Computed values

When CH3I on the Al/Cu-terminated (101) facet of the θ phase of CuAl2 is calculated with r2SCAN+rVV10//rev-vdW-DF2 (remark: the same calculation in rev-vdW-DF2 missed its lab check on binding energies), the ΔG_ads (harmonic approximation, 200 °C, 10 Pa) is 0.65 eV, the ΔG_ads (harmonic approximation, 300 °C, 10 Pa) is 0.86 eV and the ΔG_ads (harmonic approximation, 400 °C, 10 Pa) is 1.06 eV.
We ran RPBE//rev-vdW-DF2 on AlF2I on Al-terminated Ni2Al3(10-11) (remark: the same calculation in rev-vdW-DF2 missed its lab check on binding energies) and found that its ΔG_ads (harmonic approximation, 200 °C, 10 Pa) is -0.70 eV, its ΔG_ads (harmonic approximation, 300 °C, 10 Pa) is -0.44 eV and its ΔG_ads (harmonic approximation, 400 °C, 10 Pa) is -0.18 eV.
When Sc(Me-amd)Cp2 adsorbed on Sc/Si-terminated ScSi(010) (axes c < a < b) (Me-amd: N,N'-dimethylacetamidinate) is calculated with r2SCAN+rVV10//rev-vdW-DF2 (remark: the same calculation in rev-vdW-DF2 missed its lab check on binding energies; an adsorbate's ring lies on the surface, and has nearly left its metal; some starts fell apart, so it may be short-lived), the ΔG_ads (harmonic approximation, 200 °C, 10 Pa) is -0.94 eV, the ΔG_ads (harmonic approximation, 300 °C, 10 Pa) is -0.57 eV and the ΔG_ads (harmonic approximation, 400 °C, 10 Pa) is -0.21 eV.
When CH2CO on Rh(100) is calculated with r2SCAN+rVV10//rev-vdW-DF2 (remark: the same calculation in rev-vdW-DF2 missed its lab check on binding energies), the ΔG_ads (harmonic approximation, 200 °C, 10 Pa) is -1.24 eV, the ΔG_ads (harmonic approximation, 300 °C, 10 Pa) is -0.96 eV and the ΔG_ads (harmonic approximation, 400 °C, 10 Pa) is -0.68 eV.